First-principles data

K2Pa2NpSe6 [C2/m]
functional: r2SCAN+rVV10 shifted to the HSE06 gap
index of refraction at 589 nm for light polarized 28° from the c-axis: 2.26
589 nm refractive index along an indicatrix axis inclined at 11° to a: 2.58
index of refraction along b at a wavelength of 589 nm: 2.78

La₂Pt₃ [Immm]
functional: r²SCAN
elastic stiffness C11: 138 GPa
elastic stiffness C12: 86.5 GPa
elastic stiffness C13: 96.1 GPa
elastic stiffness C22: 140 GPa
elastic stiffness C23: 82.8 GPa
elastic stiffness C33: 169 GPa

EuNi₂Ge₂ [I4/mmm]
functional: r²SCAN
electronic DOS at the Fermi energy: 0.86 per eV per atom

indium orthotantalate [Pbcn]
functional: r2SCAN shifted to the HSE06 gap
static refractive index n(0): 2.12
electronic contribution to the dielectric constant: 4.48
refractive index n (λ = 589 nm): 2.17
optical birefringence (λ → ∞): 0.012
birefringence at 589 nm: 0.020
ν_d: 30

CaMg₂Ni₉ [R-3m]
functional: r²SCAN
remark: metallic, and in good metals electrons carry most of the heat
bulk/shear modulus ratio: 2.00
P-wave velocity V_P: 5.90 km/s
transverse speed of sound: 3.23 km/s
Debye sound velocity v_D: 3.60 km/s
T_Debye: 456 K
amorphous limit of the lattice thermal conductivity: 1.2 W/(m K)

FeCo₂Al₈ [Immm]
functional: r²SCAN
average partial charge on iron by Bader partitioning: -2.13 e
average partial charge on cobalt by Bader partitioning: -3.82 e
average partial charge on aluminum by Bader partitioning: 1.22 e

Fr₂RbNbTe₄ [I-42m]
functional: r2SCAN+rVV10
effective mass of conduction electrons within the a–b plane: 0.90 m_0
electron effective mass m_e* along the c direction: 0.99 m_0

La₂Zn₇Sn [P-4m2]
functional: r²SCAN
La 5d partial density of states at the Fermi level per eV per La atom: 1.05
La 4f partial density of states at the Fermi level per eV per La atom: 0.090
Zn 3d partial density of states at the Fermi level per eV per Zn atom: 0.009
Sn 5s partial density of states at the Fermi level per eV per Sn atom: 0.021
Sn 5p partial density of states at the Fermi level per eV per Sn atom: 0.26

FrRb₂Au₃P₂ [R-3m]
functional: r2SCAN+rVV10
first-neighbor distance r(Au–P): 2.40 Å
first-neighbor distance r(Rb–P): 3.42 Å
first-neighbor distance r(Fr–Au): 3.84 Å

C₆H₁₀N₃O₁₁P₂Tb [C2/c]
functional: r2SCAN+rVV10
bulk modulus: 34 GPa

TlN₂F [Cm]
functional: r2SCAN+rVV10
ΔE_f: -0.86 eV/atom

rutile-type chromium(IV) oxide
functional: HSE
largest sphere-integrated Cr moment magnitude: 1.87 Bohr magnetons
largest sphere-integrated O moment magnitude: 0.13 Bohr magnetons